In3AlAs2Bi2 in P3m1, on the lattice of In3AlAs2Sb2 by HSE -> calculated VBM–CBM gap 0.00 eV